{"compound": "partially F-substituted Si(100)-(2×1):Br (one Br per dimer atom, 3.4 Br nm⁻² exchanged for F)", "system": "1.18 nm² cell", "method": "r2SCAN+rVV10", "number of back bonds broken in the simulation cell": 0}
{"compound": "reconstructed fluorinated rutile TiO2(110) surface exposing terminal and bridging F, following replacement of 3.5 O per nm² with 2 F each", "system": "1.15 nm² cell", "method": "r2SCAN+rVV10", "remark": "a rebuilt layer, which a real surface needn't reach; sensitive to the slab's thickness", "number of back bonds broken in the simulation cell": 15}
{"compound": "a rearranged form of α-cristobalite SiO2(101) with NH2, after adsorbing 1.2 HCl per nm²", "system": "1.63 nm² cell", "method": "r2SCAN+rVV10", "remark": "the surface is metastable, as it has a lower form", "number of back bonds broken in the simulation cell": 0}
{"compound": "O/Nb(110) with 9.8 O atoms nm⁻² adsorbed on the originally clean surface", "system": "0.92 nm² cell", "method": "r2SCAN+rVV10", "number of back bonds broken in the simulation cell": 0}